Calculated properties

Within HSE06 (partly with r2SCAN force constants) + T-matrix, O replacing C in 4H-SiC (4H polytype, hexagonal (h) C site, neutral, O relaxed off the site) (remark: not checked against measurements; from a small supercell, whose images affect the defect strongly) is found to have a resonance frequency for phonon scattering of 4.1 THz. Within HSE06 (partly with r2SCAN force constants) + T-matrix, Ge replacing Al in wurtzite AlN [P63mc, no. 186] (charge -1) (remark: not checked against measurements; the defect's scattering is probably a little low; a weak resonance can come from the cell's size) is found to have a resonance frequency for phonon scattering of 2.7 THz. Within PBEsol (partly with r2SCAN force constants) + T-matrix, interstitial Al in C [Fd-3m] (charge +2, 1 unpaired electron) (remark: not checked against measurements; leaves out scattering by the defect's spin or reorientation; from a small supercell, whose images affect the defect strongly) is found to have a resonance frequency for phonon scattering of 8.9 THz. Ca replacing Ga in ZnInGaO4 [R3m, no. 160] (ordered model, charge -1) was studied in PBEsol (partly with r2SCAN force constants) + T-matrix (remark: not checked against measurements; the defect's scattering is probably a little low; a weak resonance can come from the cell's size; the real, disordered material conducts heat much less well), where its resonance frequency for phonon scattering equals 2.3 THz. Fe replacing Al in zinc blende AlAs (charge -1, 4 unpaired electrons) was studied in r2SCAN + T-matrix (remark: not checked against measurements; the defect's scattering is probably a little low; a weak resonance can come from the cell's size; leaves out scattering by the defect's spin or reorientation), where its resonance frequency for phonon scattering equals 2.2 THz. The N interstitial in Si-I (charge +1) was studied in HSE06 (partly with r2SCAN force constants) + T-matrix (remark: not checked against measurements; from a small supercell, whose images affect the defect strongly), where its resonance frequency for phonon scattering equals 2.4 THz. Pd replacing Ge in zinc blende GeSi [F-43m, no. 216] (ordered model, neutral) was studied in PBEsol (partly with r2SCAN force constants) + T-matrix (remark: not checked against measurements; rough, as its electronic state depends on the k-points; the real, disordered material conducts heat much less well; the force constants are rough), where its resonance frequency for phonon scattering equals 1.1 THz. Cr replacing Ga in zinc blende GaAs (charge -1, 4 unpaired electrons) was studied in HSE06 (partly with r2SCAN force constants) + T-matrix (remark: not checked against measurements; the defect's scattering is probably a little low; a weak resonance can come from the cell's size; leaves out scattering by the defect's spin or reorientation; rough, as its electronic state depends on the k-points), where its resonance frequency for phonon scattering equals 1.1 THz. Within r2SCAN + T-matrix, the Ni interstitial in wurtzite GaN [P63mc, no. 186] (charge +2, 2 unpaired electrons) (remark: not checked against measurements; the defect's scattering is probably a little low; a weak resonance can come from the cell's size; leaves out scattering by the defect's spin or reorientation) is found to have a resonance frequency for phonon scattering of 3.4 THz. Within PBEsol (partly with r2SCAN force constants) + T-matrix, the Au interstitial in Ge-I (charge +1) (remark: not checked against measurements; the host's gap nearly or wholly closes in this functional; rough, as an atom is too loosely held to be harmonic; sensitive to a small gap between the defect's levels) is found to have a resonance frequency for phonon scattering of 0.71 THz. Within HSE06 (partly with r2SCAN force constants) + T-matrix, Ta on Si's site in β-Si3N4 [P63/m] (charge +1) (remark: not checked against measurements; the defect's scattering is probably a little low; a weak resonance can come from the cell's size; this method makes the pure crystal's conductivity far too high) is found to have a resonance frequency for phonon scattering of 2.7 THz. Within HSE06 (partly with r2SCAN force constants) + T-matrix, Na replacing B in BN [F-43m, no. 216] (charge +1, 3 unpaired electrons) (remark: not checked against measurements; the defect's scattering is probably a little low; a weak resonance can come from the cell's size; leaves out scattering by the defect's spin or reorientation; from a small supercell, whose images affect the defect strongly) is found to have a resonance frequency for phonon scattering of 4.9 THz.